First-principles data

PBE0-D3(BJ)//ωB97X-D3(BJ) gives the gas-phase oxidative addition Rh(acac) + H2O → RhH(acac)(OH) (acac: acetylacetonate) (remark: the same calculation in ωB97M-V missed its lab check on activation energies; a ground state's spin is unsure) an activation enthalpy at 298 K relative to the separated reactants on the triplet surface of 59.7 kJ/mol.

DFT (LDA) predicts that monoclinic Hf0.5Zr0.5O2, space group P21/c, doped with magnesium (3.12% of cation sites) and containing 1.56% compensating oxygen vacancies (+2% biaxial strain relative to the polar phase's (001) plane, lowest-energy orientation for this phase, one Zr16Hf15MgO63 SQS cell) (remark: not checked against measurements) has a shortest edge length of the pseudo-cubic unit cell of 5.092 Å, a median of the three pseudocubic lattice parameters of 5.096 Å and a longest pseudocubic axis of 5.292 Å.

r2SCAN+rVV10 predicts that wurtzite-type AlN with scandium substituted on 16.7% of the cation sites ((0001) growth plane, +1% biaxial strain, one quasi-random Al40Sc8N48 simulation cell, free of domain walls) (remark: not checked against measurements) has an e33 of 2.28 C m⁻², an e31 of -0.65 C m⁻², an e15 of -0.22 C m⁻² and a piezoelectric modulus e31,f of a laterally clamped film of -1.74 C m⁻².

transition-state theory with Eckart tunneling on PBE0-D3(BJ)//ωB97X-D3(BJ) gives the gas-phase protolysis RuCp2 + HI → RuCpI + CpH (remark: the same calculation in ωB97M-V missed its lab check on rates) a log₁₀ of the rate coefficient in cm³ molecule⁻¹ s⁻¹ at 100 °C in the high-pressure limit of -29.2, a log₁₀ of the rate coefficient in cm³ molecule⁻¹ s⁻¹ at 200 °C in the high-pressure limit of -25.2, a log₁₀ of the rate coefficient in cm³ molecule⁻¹ s⁻¹ at 300 °C in the high-pressure limit of -23.0 and a log₁₀ of the rate coefficient in cm³ molecule⁻¹ s⁻¹ at 400 °C in the high-pressure limit of -21.4.

DFT-PBEsol gives the band of the Si-Cl stretch of Cl bonded to Si (mixed with the Si-Si stretch of Si bonded to three Cl and Si; one mode per cell) at the reacting site after the step Si-H* + SiCl4 → Si-SiCl3* + HCl on Si(100)-(2×1):H with one H bonded to each Si of every dimer (cell area 1.2 nm²) (remark: the product may have lower forms) a harm. freq. of 539 1/cm.

r2SCAN+rVV10 predicts that polar orthorhombic (Pca21) HfO2 with Zr on 75% of the cation sites, with the dopants filling adjacent cation planes in turn, normal to the polar phase's a axis (stress-free, Zr24Hf8O64 cell, lowest unconstrained path found for polarization reversal in 32 formula units) has a saddle-point volume per cation site of 33.78 Å^3 and a computed energy band gap (at the transition state) of 4.7 eV.

ωB97X-D3(BJ) predicts that the transition state for the gas-phase protolysis reaction NbF5 + H2O2 → Nb(OOH)F4 + HF (singlet PES) has a magnitude of ν_imag of 452 1/cm and a net Hirshfeld charge on the first reactant moiety of -0.02 e.

transition-state theory on rev-vdW-DF2//r2SCAN+rVV10 (no better than guessing on published processes) gives the initial uptake of MoO2Cl2 after the inhibitor acetylacetone (enol) (100 Pa; a layer with a one-molecule gap in each cell wherever it stays) on bare Mo(110) against ZrO2(-111) (monoclinic, hydroxylated, 4.5 bridging OH per nm²) (gas-phase precursor at a pressure of 10 Pa) (remark: this method missed its lab check on sticking probabilities; first steps on ideal surfaces, not a film's selectivity; this approach missed its lab check on selectivity; uptake on Mo(110) may be too high; uptake on ZrO2 is rough) a base-10 logarithm of the uptake rate on Mo(110) relative to ZrO2 at 250 °C of 0.0 and a base-10 logarithm of the uptake rate on Mo(110) relative to ZrO2 at 400 °C of 0.0.